Calculated properties

Sc<sub>4</sub>CSn<sub>2</sub> (I4/mmm), (001)-oriented surface, 14.8 Å slab; DFT-HSE06; computed minimum direct band gap: 0.259 eV
MoCr2 (P63/mmc), neutral C interstitial, 36-atom cell; DFT-r2SCAN; density of states N(E) averaged over approximately E<sub>F</sub> ± 0.4 eV: 1.103 states/eV per atom
SrLaPt<sub>2</sub>P<sub>2</sub> (P6<sub>3</sub>/mmc), neutral La-on-Pt antisite defect, supercell of 48 atoms; SOGGA; density of states N(E) averaged over approximately E<sub>F</sub> ± 0.4 eV: 0.383 states/eV per atom
In<sub>5</sub>BN<sub>3</sub>P<sub>3</sub> (P3m1); PET-MAD-S 1.6 (machine-learned potential); arithmetic mean of the Voigt and Reuss shear moduli: 38.53 GPa; polycrystalline Young's modulus (Hill): 102.2 GPa; c<sub>11</sub>: 139.8 GPa; c<sub>12</sub>: 62.08 GPa; c<sub>13</sub>: 69.66 GPa; c<sub>33</sub>: 216.7 GPa
La4AsN3 (Pm-3m); DFT-r2SCAN; crystal density: 6.417 g/cm3; average nearest-neighbor distance ⟨d<sub>NN</sub>⟩: 2.792 Å; a-axis lattice constant: 5.583 Å; average distance from N to its 6 nearest neighbors: 2.792 Å; average distance from As to its 6 nearest neighbors: 2.792 Å
InCoF<sub>6</sub> (R-3), neutral In-on-Co antisite defect, supercell of 32 atoms; DFT-r2SCAN; average outward displacement of the defect's nearest neighbors: 0.142 Å; maximum atomic displacement in the host lattice: 0.191 Å
ScHfCuGa (F-43m), neutral Sc-on-Cu antisite defect, pure-element reservoirs, 32-atom supercell; DFT-r2SCAN; ΔE<sub>f</sub>: 0.76 eV
SnTaO<sub>3</sub> (C2), (100)-oriented surface, 7.7 Å slab; DFT-PBEsol; electron affinity χ: 5.29 eV
Pt5Al (P4/mmm), (110) surface, 3.9 Å film; r²SCAN+SOC (remark: doubtful: it includes the strain energy of another functional's geometry); E<sub>surf</sub>: 1.96 J/m²
Co<sub>3</sub>Pt<sub>2</sub>Cu<sub>3</sub> (Pmmm), neutral Co-on-Cu antisite defect (next to 4 Co, 4 Cu and 4 Pt), supercell of 32 atoms; DFT-PBEsol; density of states N(E) averaged over approximately E<sub>F</sub> ± 0.4 eV: 1.147 states/eV per atom; near-E<sub>F</sub> spin polarization: -68.70 %; total spin magnetic moment of the cell: 26.48 μB; maximum atom-resolved spin moment: 1.866 μB
Fr2LaAgBr6 (Fm-3m), S substituting for Br, 1 in 18; DFT-HSE06 (remark: doubtful: a hybrid seldom loses a moment, so this one has probably kept a false state from its start); computed largest energy gap near the Fermi level: 4.010 eV; computed electronic gap between occupied and empty levels: 0.000 eV; total spin magnetic moment of the cell: 0.000 μB; maximum atom-resolved spin moment: 0.000 μB
K<sub>5</sub>PtAuO<sub>2</sub> (P4/mmm), neutral K vacancy (14-fold site), pure-element reservoirs, 36-atom supercell; DFT-PBEsol; ΔE<sub>f</sub>: 1.04 eV
Nb7Au (P4/mmm), neutral B interstitial, 32-atom cell, Au-rich; DFT-HSE06 (remark: doubtful: it includes the strain energy of another functional's geometry); ΔE<sub>f</sub>: 0.37 eV
HfPtPd<sub>2</sub>Te<sub>8</sub> (P3m1), neutral Te vacancy (site 7 of 8), supercell of 36 atoms; r²SCAN+SOC; density of states N(E) averaged over approximately E<sub>F</sub> ± 0.4 eV: 0.443 states/eV per atom
Mg<sub>2</sub>Pt<sub>9</sub>Ag (P4/mmm); SOGGA11; density of states N(E) averaged over approximately E<sub>F</sub> ± 0.4 eV: 0.781 states/eV per atom
YFe<sub>2</sub>Ge<sub>2</sub> (I4/mmm), Ru-on-Fe substitution, 1 in every 10 substituted; vdW-DF2; density of states N(E) averaged over approximately E<sub>F</sub> ± 0.4 eV: 0.961 states/eV per atom; near-E<sub>F</sub> spin polarization: -24.38 %; total spin magnetic moment of the cell: 3.308 μB; maximum atom-resolved spin moment: 0.551 μB
NiAl<sub>3</sub> (Pmmm), neutral Ni-on-Al antisite defect (next to 10 Al and 2 Ni), supercell of 32 atoms; DFT (LDA); density of states N(E) averaged over approximately E<sub>F</sub> ± 0.4 eV: 0.393 states/eV per atom
PdF<sub>4</sub> (Fdd2), O-on-F substitution (1-fold site), with 12.5% oxygen; DFT-r2SCAN; total spin magnetic moment of the cell: 1 μB; maximum atom-resolved spin moment: 0.836 μB
In8Te3Se4S (P3m1), Bi substituting for Se (site 3 of 4), 1 in 12; r²SCAN+D3(BJ) (remark: doubtful: the moment doesn't fit the electron count, so bands are partly filled on this k-mesh); total spin magnetic moment of the cell: 0.556 μB; maximum atom-resolved spin moment: 0.101 μB
MoFe<sub>4</sub> (I4/m); PBEsol+DMFT; maximum PM-phase persistent d-shell moment: 1.547 μB; maximum instantaneous local moment of a d shell: 2.225 μB
La<sub>4</sub>Cd<sub>2</sub>Zn<sub>2</sub>SbP<sub>3</sub>O<sub>4</sub> (Fmm2); DFT-PBEsol; crystal density: 6.438 g/cm3; average nearest-neighbor distance ⟨d<sub>NN</sub>⟩: 2.486 Å; a-axis lattice constant: 8.238 Å; b-axis lattice constant: 8.239 Å; c lattice constant: 18.09 Å; average distance from Sb to its 4 nearest neighbors: 2.770 Å
K<sub>3</sub>ZnF<sub>6</sub> (I4/m), Cs-on-K substitution (8-fold site), 1 in every 9 substituted; DFT-HSE06; substitution energy E<sub>sub</sub>: 0.14 eV
SrRh<sub>2</sub> (P6<sub>3</sub>/mmc); DFT-PBEsol; cell volume per atom: 18.4 Å³ per atom
TaRu<sub>2</sub>Ge (I4/mmm), (100)-oriented surface, 4.1 Å slab; PET-OMAD-S (machine-learned potential); E<sub>surf</sub>: 2.18 J/m²